Simulation summary

When γ-MoNi₃ is calculated with r2SCAN, the per cent change in a-axis length for a unit-cell volume change of 1 per cent is 0.35, the Δb/b (%) per 1% ΔV/V is 0.33 and the percent change in lattice parameter c per 1% change in volume is 0.32.

We ran r2SCAN on LaScGe₂O₇ (C2) and found that its electron Fröhlich parameter α_e is 2.18, its polaronic binding energy of a conduction electron is 141 meV, its electron polaron effective mass is 0.78 mₑ and its mean LO phonon frequency ω_LO is 63 meV.